Simulation summary

Mg2Ti3SnO10 (space group Cm, #8) by LDA → formation energy -3.06 eV/atom
CrAu4 (space group I4/m) by MACE-MPA-0 (machine-learned potential) → volume 17.6 Å³/atom
Sn3GeSi2N8 (space group Pm), C substituting for N (site 2 of 8), 12.5% C by LAK (remark: doubtful) → net spin moment of the cell 0.111 μB, largest spin moment on one atom 0.058 μB
(11-20) Mg2SSe surface (space group R-3m, #166), 9.4 Å film by r2SCAN → electron affinity 3.41 eV
HfS2, sheet by PBEsol → mean electron effective mass 0.40 m_e
Cs3RbAu7Sn2 (space group R3m, #160) by PBEsol → density of states within about 0.4 eV of the Fermi level 0.264 states/eV per atom, energy of mixing from Cs4Au7Sn2 and Rb4Au7Sn2 in the R-3m structure 1.811 meV/atom
ScNbSe4 (space group P2/m) by rev-vdW-DF2 → bulk modulus 37 GPa
AlPO4 (space group P21), (001) surface, 4.5 Å film by WC → electron affinity 2.74 eV
(11-20) SnGe4STe4 surface (space group R3m, #160), 4.2 Å film by r2SCAN → electron affinity 3.88 eV
MoRh (space group R-3m), Ni substituting for Rh, under -1% of biaxial strain in the (0001) plane ({111} on the underlying cubic axes), 1 in 16 by r2SCAN+rVV10 → density of states within about 0.4 eV of the Fermi level 0.915 states/eV per atom
(100) Pb3S2Se surface (space group C2/m, #12), 6.4 Å film by PW91 (remark: doubtful: the gap is so narrow that the bands may be crossed or inverted) → theoretical band gap 0.06 eV
AgPdMn2As2 (space group P-4m2) by PBE (remark: not the ground state) → density of states within about 0.2 eV of the Fermi level 0.528 states/eV per atom, spin polarisation near the Fermi level -30.03 %, largest spin moment on one atom 4.165 μB
(010) MoSi2C3 surface (space group Imm2, #44), 9.6 Å film by r2SCAN → density of states within about 0.2 eV of the Fermi level 0.322 states/eV per atom
TiGe3Si2N8 (space group Pm, #6), sulfur dopant on a nitrogen site (site 2 of 8), 1 in 24 by PBE (remark: doubtful: it includes the strain energy of another functional's geometry) → substitution energy 2.58 eV
Cd4Te3S (space group P-43m, #215) by PBEsol+D3(BJ) → volume 30.6 Å³/atom
NbMoS4 (space group Pmma, #51), freestanding sheet, 1 layer by PBE+D3(BJ) → density of states within about 0.2 eV of the Fermi level 0.489 states/eV per atom